DFT-r2SCAN gives S dopant on the P sublattice at the Ga-core Lomer dislocation (pure edge) in GaP (gallium monophosphide) (F-43m) (Burgers vector 1/2⟨110⟩, line along ⟨110⟩, glide plane (001), core structure: 5/7 ring, one defect per 15.4 Å of line) (remark: the crystal between the cell's cores is strongly sheared) a distance from S to its nearest atom (at the core, charge +1) of 2.32 Å, a Löwdin charge of S (at the core, charge +1) of -0.07 e, a distance of its best site from the core's centre (charge +1) of 3.5 Å and an excess Voronoi volume of its best site in the clean core (charge +1) of -6.3 %.
DFT-r2SCAN gives S_Zn at the perfect screw dislocation in ZnS (zinc(II) sulfide) (F-43m) (Burgers vector 1/2⟨110⟩, line along ⟨110⟩, core structure: shuffle set, in the middle of a six-membered ring, one defect per 15.2 Å of line) a distance from S to its nearest atom (in the bulk, charge 0) of 2.34 Å, a Löwdin charge of S (in the bulk, charge 0) of 0.07 e and a relaxation volume (in the bulk, charge 0) of 9.3 Å³.